DFT results

formula; symmetry; theory; result
EuRh2GeSi; I4mm; r²SCAN; magnetization M 1.4 μ_B/atom
Ca2RuSbO6; P21/c; r²SCAN; elastic tensor component C46 3.8 GPa